Simulation summary

| Formula | Case | Method | Result |
|---|---|---|---|
| gaseous HfH4 | name: hafnium tetrahydride | ωB97M-V//ωB97X-D3(BJ) | contribution of hafnium 5d atomic orbitals to the molecular orbital holding the excess electron in the relaxed anion 91 %; contribution of hafnium 6s atomic orbitals to the molecular orbital holding the excess electron in the relaxed anion 4 %; contribution from outside the free atoms' occupied shells to the extra electron's orbital in the optimised anion 4 %; RMS orbital radius of the additional electron in the relaxed negative ion 1.6 angstrom |
| gaseous HfCp2Br2 | name: dibromobis(cyclopentadienyl)hafnium | ωB97M-V//ωB97X-D3(BJ) | contribution of hafnium 5d atomic orbitals to the molecular orbital holding the excess electron in the relaxed anion 53 %; contribution of carbon 2p atomic orbitals to the molecular orbital holding the excess electron in the relaxed anion 24 %; contribution of bromine 4p atomic orbitals to the molecular orbital holding the excess electron in the relaxed anion 11 %; contribution from outside the free atoms' occupied shells to the extra electron's orbital in the optimised anion 10 %; RMS orbital radius of the additional electron in the relaxed negative ion 2.1 angstrom |